{"formula": "hydroxylated monoclinic HfO2(-111) with terminal and bridging OH densities of 2.3 and 2.3 nm⁻² respectively", "case": "ordered monolayer of the aminosilane C22H49NSi (O-H* + R-SiMe2(NMe2) → O-SiMe2R* + HNMe2, R = octadecyl), 2.29 × 10¹⁴ molecules/cm², 1 per cell", "xc": "rev-vdW-DF2", "remark": "this kind of calculation missed its lab check; such tilts were far too large", "chain tilt with respect to the substrate normal [°]": 66}